Calculated properties

SiHCl2/CoSi2(110) with mixed Co/Si termination
functional: optB88-vdW//rev-vdW-DF2
remark: the same calculation in rev-vdW-DF2 missed its lab check
E_form (ref. HCl(g), SiH4(g), H2(g)): -2.64 eV

a-InGaZnO4 with interstitial Cl, site where the -1 charge state is a chloride anion, Cl coordinated to three Zn atoms at 2.48, 2.55 and 2.57 Å, EF at the conduction band edge, with respect to 1/2 Cl2
functional: HSE06
remark: a learned potential made the glass; not checked against measurements; one site in one model
E_f (q = -1): -0.37 eV

interstitial O2 in a-InGaZnO with In:Ga:Zn = 2:3:1, cavity-adjacent position occupied in the 0 charge state by spin-triplet O2, both O atoms uncoordinated by metal, εF at the CBM, chemical potential taken from O2 gas
functional: HSE06
remark: a learned potential made the glass; not checked against measurements, and a related check on crystals missed; without dispersion; one site in one model; includes a lasting rearrangement of the glass
E_f (q = -1): 0.55 eV

BF/Ir(111)
functional: rev-vdW-DF2
remark: this method missed its lab check
E_form (ref. BH3(g), HF(g), H2(g)): -3.37 eV

AlH2(N(CH3)3) adsorbate on Ni(111)
functional: rev-vdW-DF2
remark: this method missed its lab check
formation energy taking Al(s), CH4(g), NH3(g) and H2(g) as the reference states: -0.04 eV

SiN(C(CH3)(NCH3))(CH3)(ads) on Ni2Si(100) with Ni surface termination (δ phase, axis convention b < a < c)
functional: RPBE//rev-vdW-DF2
remark: the same calculation in rev-vdW-DF2 missed its lab check; the surface itself rearranges
formation energy relative to CH4(g), NH3(g), SiH4(g) and H2(g): 3.95 eV

adsorbed SiBrCl on the Si termination of C49-TiSi2(021) (indexed with a < c < b)
functional: RPBE//rev-vdW-DF2
remark: the same calculation in rev-vdW-DF2 missed its lab check; some starts fell apart, so it may be short-lived
formation energy relative to HCl(g), SiH4(g), HBr(g) and H2(g): -1.59 eV

SiHN(CH3)2/Mo(111)
functional: rev-vdW-DF2
remark: this method missed its lab check
formation energy relative to CH4(g), NH3(g), SiH4(g) and H2(g): -1.29 eV

near-interfacial V_O in an amorphous HfO2/Al2O3 bilayer, both layers amorphous, 5.1 Å from interface 2 in a-Al2O3, coordinated by 3 Al, EF at the a-HfO2 VBM, chemical potential referenced to O2 molecules
functional: HSE06
remark: one site in one model; not converged with the cell's size; a lower structure may be missing; not checked against measurements
E_f (q = +2): -0.78 eV

Rh(PF3)4/RhSi(011) (MnP-type, Si-terminated, axes b < a < c)
functional: rev-vdW-DF2
remark: this method missed its lab check; some starts fell apart, so it may be short-lived
formation energy taking Rh(s), HF(g), PH3(g) and H2(g) as the reference states: -8.76 eV

Ru(cyclo[CH2CHCHCHCHCH])(C6H6)* on the Ru(10-15) surface
functional: rev-vdW-DF2
remark: this method missed its lab check
formation energy relative to Ru(s), CH4(g) and H2(g): 8.25 eV

F_O defect in a-In-Ga-O (In/Ga = 1/1), O site originally coordinated by two Ga (1.90, 1.92 Å) and one In (2.24 Å), Fermi level at the CBM, referenced to ½F2 and ½O2
functional: HISS
remark: a learned potential made the glass; not checked against measurements; one site in one model; may include the glass's own relaxation
E_f (q = +1): -0.43 eV
E_f (q = -1): 0.14 eV